Simulation summary

B2 CoGa (Pm-3m) by MS2 -> density of states within about 0.2 eV of the Fermi level 0.571 states/eV per atom, mean Fermi velocity 2.381 10⁵ m/s
B2 ZrRu by r2SCAN+SOC -> density of states within about 0.2 eV of the Fermi level 0.257 states/eV per atom, mean Fermi velocity 7.389 10⁵ m/s
IrCa₂B (R3m) by PBEsol -> density of states within about 0.2 eV of the Fermi level 0.580 states/eV per atom, shear modulus (Hill average) 19.16 GPa, Young's modulus (Hill average) 51.59 GPa, elastic constant C11 125.3 GPa, elastic constant C12 61.31 GPa, elastic constant C13 18.95 GPa
TaNiCu (P-6m2) by LDA -> density of states within about 0.2 eV of the Fermi level 0.648 states/eV per atom, mean Fermi velocity 4.604 10⁵ m/s
Ni₃S (Cmcm), (001)-plane biaxial strain: +4.5% by LDA -> density of states within about 0.2 eV of the Fermi level 1.196 states/eV per atom
SrPtAl (P-62m), on the lattice of CaPtAl by vdW-DF3-opt1 -> density of states within about 0.2 eV of the Fermi level 0.498 states/eV per atom
Rh₂Mn (C2/m) by r2SCAN+rVV10 (remark: not the ground state) -> density of states within about 0.2 eV of the Fermi level 1.021 states/eV per atom, spin polarisation near the Fermi level 41.37 %, largest spin moment on one atom 3.825 μB
Sn₂Al₃RuY₃ (P6̄2m) by HSE06 -> density of states within about 0.2 eV of the Fermi level 0.205 states/eV per atom
SnPdBaSi₂ (I4mm) by LDA -> density of states within about 0.2 eV of the Fermi level 0.345 states/eV per atom
ScRuCoIn (F-43m) by r2SCAN -> density of states within about 0.2 eV of the Fermi level 0.921 states/eV per atom, mean Fermi velocity 2.956 10⁵ m/s
PdYP (P6₃/mmc) by OFR2 -> density of states within about 0.2 eV of the Fermi level 0.353 states/eV per atom
CrCuTe4 (P2/m), +3% biaxial strain in the (100) plane, other dimensions held by LDA -> density of states within about 0.2 eV of the Fermi level 0.413 states/eV per atom, spin polarisation near the Fermi level -29.45 %, largest spin moment on one atom 2.871 μB
InCuAuPd (Pmmm) by HSEsol+SOC -> density of states within about 0.2 eV of the Fermi level 0.310 states/eV per atom, mean Fermi velocity 8.756 10⁵ m/s
LaZnGa2 (P4/mmm) by PBEsol -> density of states within about 0.2 eV of the Fermi level 0.498 states/eV per atom, mean Fermi velocity 5.367 10⁵ m/s, shear modulus (Hill average) 39.66 GPa, Young's modulus (Hill average) 98.98 GPa, elastic constant C11 108.9 GPa, elastic constant C12 38.03 GPa
BiCuBa (P6̄m2) by r2SCAN -> density of states within about 0.2 eV of the Fermi level 0.196 states/eV per atom, mean Fermi velocity 1.945 10⁵ m/s
Al₂Zn₄Ag (C2/m), same cell size and shape as MgZn₄Al₂ by r2SCAN (remark: doubtful) -> density of states within about 0.2 eV of the Fermi level 0.343 states/eV per atom
LaPdSn (P-62m), +4.5% uniaxial strain along [11-20] by r2SCAN -> density of states within about 0.2 eV of the Fermi level 0.270 states/eV per atom, energy relative to the unstrained cell 13.13 meV/atom, uniaxial stress, positive in tension 3.820 GPa
AlBr2I (P63/mmc) by TPSS -> density of states within about 0.2 eV of the Fermi level 0.795 states/eV per atom
CoNi2Cd3 (P4/mmm), on the lattice of CoNi2Ga3 by r2SCAN -> density of states within about 0.2 eV of the Fermi level 0.516 states/eV per atom
MoTaSi (Ima2) by HSE06 -> density of states within about 0.2 eV of the Fermi level 0.503 states/eV per atom
Al₃Rh₂Mn (P4/mmm), (110) biaxial strain, ε∥ = +3%, ε⊥ = 0 by TPSS -> density of states within about 0.2 eV of the Fermi level 0.327 states/eV per atom, spin polarisation near the Fermi level -7.40 %, largest spin moment on one atom 2.666 μB
SrZn2Ge2 (P-3m1), on the lattice of SrSn2Ge2 by r2SCAN -> density of states within about 0.2 eV of the Fermi level 0.589 states/eV per atom, Drude plasma energy (mean over directions) 3.207 eV, Drude plasma energy (in the basal plane) 3.146 eV, Drude plasma energy (along c) 3.326 eV, resistivity times mean free path, ρλ (mean over directions) 22.34 10⁻¹⁶ Ω m², resistivity times mean free path, ρλ (in the basal plane) 21.80 10⁻¹⁶ Ω m²
AlTlO₂ (P6₃/mmc) by MS0 -> density of states within about 0.2 eV of the Fermi level 0.089 states/eV per atom
TaHf₂C₂ (R3̄m), same cell size and shape as Hf₂ZrC₂ by PBEsol -> density of states within about 0.2 eV of the Fermi level 0.696 states/eV per atom, Drude plasma energy (mean over directions) 3.835 eV, Drude plasma energy (in the basal plane) 3.924 eV, Drude plasma energy (along c) 3.652 eV, resistivity times mean free path, ρλ (mean over directions) 11.51 10⁻¹⁶ Ω m², resistivity times mean free path, ρλ (in the basal plane) 10.31 10⁻¹⁶ Ω m²
VPt (P4/mmm), +1.5% biaxial strain in the (100) plane by vdW-DF2 -> density of states within about 0.2 eV of the Fermi level 0.964 states/eV per atom, mean Fermi velocity 3.647 10⁵ m/s, energy relative to the unstrained cell 9.035 meV/atom, mean in-plane stress, positive in tension 6.114 GPa
Pd₅Rh (P4/mmm) by HSE06 -> density of states within about 0.2 eV of the Fermi level 1.032 states/eV per atom
WTa₃ (Cmcm), same cell size and shape as V₃W by r2SCAN -> density of states within about 0.2 eV of the Fermi level 0.763 states/eV per atom
VTi3C4 (Cmmm) by HISS -> density of states within about 0.2 eV of the Fermi level 0.182 states/eV per atom
YPt2Sn (Fm-3m) by vdW-DF2 -> density of states within about 0.2 eV of the Fermi level 0.507 states/eV per atom, mean Fermi velocity 6.927 10⁵ m/s
ZrSi₂ (zirconium disilicide) (Cmcm), (001) biaxial strain, ε∥ = -3%, ε⊥ = 0 by r2SCAN -> density of states within about 0.2 eV of the Fermi level 0.175 states/eV per atom, energy relative to the unstrained cell 29.65 meV/atom, mean in-plane stress, positive in tension -10.18 GPa
ZnIr₂Zr (P4/mmm), (110)-plane biaxial strain: +0.75% by vdW-DF3-opt1 -> density of states within about 0.2 eV of the Fermi level 0.231 states/eV per atom, mean Fermi velocity 5.778 10⁵ m/s, energy relative to the unstrained cell 2.144 meV/atom, mean in-plane stress, positive in tension 3.091 GPa
SnGe3 (R3m) by vdW-DF3-opt2 -> density of states within about 0.2 eV of the Fermi level 0.077 states/eV per atom